DFT results

## WZrS2 (Pmm2, no. 25)
rev-vdW-DF2 results
enthalpy of formation: -0.93 eV per atom

## Sc12MnCoTe4 (P-62m)
MACE-MPA-0 (machine-learned potential) results
enthalpy of formation: -0.65 eV per atom

## ordered Bi2S1.5Te1.5 (R3m, no. 160)
PBE+D3(BJ) results
enthalpy of formation: -0.36 eV per atom

## Cu3Au-type Cu3Pd, optimized from Pm-3m input geometry
DFT-PBE results
enthalpy of formation: -0.10 eV per atom

## Ge5C7 (P3m1, no. 156)
PW91 results
enthalpy of formation: 0.78 eV per atom

## HfZn2SiO6 (R3, no. 146)
DFT-PBEsol results
enthalpy of formation: -2.36 eV per atom

## Li3TaNb2O9 (Cm)
DFT-PBEsol results
enthalpy of formation: -2.62 eV per atom

## Ge2ZrNbO6 (Pmm2, no. 25)
DFT (LDA) results
remark: doubtful: it includes the strain energy of another functional's geometry
enthalpy of formation: -2.41 eV per atom

## Ga3AlAsSb3 (R3m)
DFT-PBEsol results
enthalpy of formation: -0.16 eV per atom

## Ta2Al3N3O4 (I-4m2, no. 119)
PW91 results
remark: doubtful: it includes the strain energy of another functional's geometry
enthalpy of formation: -1.44 eV per atom

## ordered Hg0.5Zn0.5Se (C2/m, no. 12)
rev-vdW-DF2 results
enthalpy of formation: -0.23 eV per atom

## AlB5P6 (Amm2, no. 38)
DFT (LDA) results
remark: doubtful: it includes the strain energy of another functional's geometry
enthalpy of formation: 0.16 eV per atom

## LuIn2GaO6 (R3)
DFT-PBE results
remark: doubtful: it includes the strain energy of another functional's geometry
enthalpy of formation: -2.06 eV per atom

## ordered Hf0.5Zr0.25Ti0.25O2 (Cmmm, no. 65)
DFT-PBEsol results
enthalpy of formation: -3.43 eV per atom

## CdGe2Cl6 (P-3m1, no. 164)
DFT-PBE results
remark: doubtful: it includes the strain energy of another functional's geometry
enthalpy of formation: -0.91 eV per atom

## LiMgPdCd (F-43m)
PET-OMat-S (machine-learned potential) results
enthalpy of formation: -0.46 eV per atom

## HfO2 (Pbcn)
revPBE results
enthalpy of formation: -3.39 eV per atom
measured: HfO2 (phase not stated): formation enthalpy = -3.8476 eV/atom

## CuSe (F-43m)
PBEsol+D3(BJ) results
remark: doubtful: it includes the strain energy of another functional's geometry
enthalpy of formation: -0.01 eV per atom
measured: CuSe (P63/mmc): formation enthalpy = -39.5 kJ/mol (298 K)

## ReFePtNi (Pmmm)
DFT-PBE results
remark: not the ground state
enthalpy of formation: 0.06 eV per atom

## AlGaNAs (Cm, no. 8), Cm ordered phase, 50% dissimilar pairs
PET-OMat-S (machine-learned potential) results
enthalpy of formation: -0.47 eV per atom

## ordered MgGe0.5Sn0.5O3 (Cc, no. 9)
MS2 results
remark: doubtful: it includes the strain energy of another functional's geometry
enthalpy of formation: -2.04 eV per atom

## copper(II) chloride (P4/mmm, no. 123)
SevenNet-0 (machine-learned potential) results
remark: doubtful: it includes the strain energy of another functional's geometry
enthalpy of formation: -0.38 eV per atom
measured: CuCl2 (C2/m): formation enthalpy = -220.1 kJ/mol (298 K)

## NaCl-type zinc sulfide
PBE+D3 results
enthalpy of formation: -0.62 eV per atom
measured: ZnS (sphalerite, F-43m): formation enthalpy = -202.9 kJ/mol (298 K)

## NiCo2Ru3 (P-3m1, no. 164)
DFT-PBE results
remark: doubtful: it includes the strain energy of another functional's geometry
enthalpy of formation: 0.30 eV per atom

## cubic Laves phase Al2Lu (Fd-3m, no. 227)
DFT-r2SCAN results
enthalpy of formation: -0.55 eV per atom

## Ta4C3Si (P63/mmc)
DFT-PBE results
remark: doubtful: it includes the strain energy of another functional's geometry
enthalpy of formation: -0.62 eV per atom

## PtCoRu2Si8 (R3m, no. 160)
DFT (LDA) results
remark: doubtful: it includes the strain energy of another functional's geometry
enthalpy of formation: -0.44 eV per atom

## Ag3AuI4 (P3m1)
PBE+D3(BJ) results
enthalpy of formation: -0.31 eV per atom

## Ga4C (R-3m, no. 166)
DFT (LDA) results
enthalpy of formation: 0.42 eV per atom

## CoNiAl2 (Cmmm)
DFT-PBEsol results
enthalpy of formation: -0.64 eV per atom

## Al3PAsSb (P3m1, no. 156)
PET-OMat-S (machine-learned potential) results
enthalpy of formation: -0.36 eV per atom

## Nb3BaO6 (R3m, no. 160)
DFT-r2SCAN results
enthalpy of formation: -2.39 eV per atom